Simulation summary

| compound | symmetry | case | functional | remark | result |
|---|---|---|---|---|---|
| AuCuPtSn | F-43m | - | revPBE | - | mean density of states in a window of roughly ±0.2 eV centred on EF 0.416 states/eV per atom; Fermi-surface average of vF 8.518 10⁵ m/s |
| CuO | #131 | (001) in-plane biaxial strain of +1.5%, no out-of-plane cell relaxation | DFT-LDA | - | mean density of states in a window of roughly ±0.2 eV centred on EF 0.554 states/eV per atom; Fermi-surface average of vF 3.000 10⁵ m/s; E(ε) − E(0) 4.276 meV atom⁻¹; mean in-plane stress (negative in compression) 4.795 GPa |
| Ba2BiNbO6 | P4/mmm | at 7.5 GPa | GGA-PBEsol | - | mean density of states in a window of roughly ±0.2 eV centred on EF 0.139 states/eV per atom |
| CoSi | F-43m | - | GGA-PBE | - | mean density of states in a window of roughly ±0.2 eV centred on EF 0.489 states/eV per atom; Fermi-surface average of vF 5.837 10⁵ m/s |
| CoCuSi₂ | #31 | with the lattice vectors of CoAuSi₂ | GGA-PBE | - | mean density of states in a window of roughly ±0.2 eV centred on EF 0.480 states/eV per atom |
| ordered CoPtGe₀.₅Si₁.₅ | #6 | - | GGA-PBE | - | mean density of states in a window of roughly ±0.2 eV centred on EF 0.234 states/eV per atom |
| Pb₃Sn | #160 | - | r2SCAN+rVV10 | - | mean density of states in a window of roughly ±0.2 eV centred on EF 0.222 states/eV per atom; Fermi-surface average of vF 7.708 10⁵ m/s |
| ZrNbN₂ | #123 | ε_biax = +0.5% in the (001) plane | GGA-PBEsol | - | mean density of states in a window of roughly ±0.2 eV centred on EF 0.440 states/eV per atom; E(ε) − E(0) 1.119 meV atom⁻¹; mean in-plane stress (negative in compression) 3.312 GPa |
| ordered W₀.₅Mo₀.₅Ge₀.₅Si₁.₅ | #38 | ε_biax = +1% in the (100) plane | GGA-PBEsol | doubtful | mean density of states in a window of roughly ±0.2 eV centred on EF 0.118 states/eV per atom |
| CoPtNi₂Si₄ | #6 | +2% uniaxial deformation along [001], cell otherwise fixed | r²SCAN | - | mean density of states in a window of roughly ±0.2 eV centred on EF 0.274 states/eV per atom; E(ε) − E(0) 4.395 meV atom⁻¹; σ (uniaxial, tension positive) 5.675 GPa |
| ThSbTe | P4/nmm | +1.5% biaxial strain in the (001) plane | DFT-LDA | - | mean density of states in a window of roughly ±0.2 eV centred on EF 0.450 states/eV per atom |
| TiNbN2 | P4/mmm | - | LDA (VWN) | - | mean density of states in a window of roughly ±0.2 eV centred on EF 0.432 states/eV per atom; Fermi-surface average of vF 8.379 10⁵ m/s |
| RuPtNiAl₃ | #99 | - | DFT-LDA | - | mean density of states in a window of roughly ±0.2 eV centred on EF 0.295 states/eV per atom |
| TiAs | #225 | - | r2SCAN+rVV10 | - | mean density of states in a window of roughly ±0.2 eV centred on EF 0.754 states/eV per atom; Fermi-surface average of vF 4.561 10⁵ m/s; G_VRH 73.28 GPa; E_Hill 184.5 GPa; second-order elastic constant C11 298.9 GPa; second-order elastic constant C12 42.01 GPa |
| Pt₃PdGe₂Si₂ | #6 | ε_biax = +0.75% in the (010) plane | GGA-PBE | - | mean density of states in a window of roughly ±0.2 eV centred on EF 0.271 states/eV per atom |
| theta-CuGa₂ | - | ε_biax = -1.5% in the (001) plane | PW91 | - | mean density of states in a window of roughly ±0.2 eV centred on EF 0.256 states/eV per atom; Fermi-surface average of vF 10.92 10⁵ m/s |